Crystal & Symmetry & Theory & Result \\
\hline
Cu$_{4}$Au$_{3}$ & No. 71 & r²SCAN & second-order elastic constant C$_{11}$ 220 GPa; second-order elastic constant C$_{12}$ 139 GPa; second-order elastic constant C$_{13}$ 129 GPa; second-order elastic constant C$_{22}$ 169 GPa; second-order elastic constant C$_{23}$ 155 GPa; second-order elastic constant C$_{33}$ 203 GPa \\
CaCF & No. 12 & r²SCAN & second-order elastic constant C$_{46}$ 16.6 GPa \\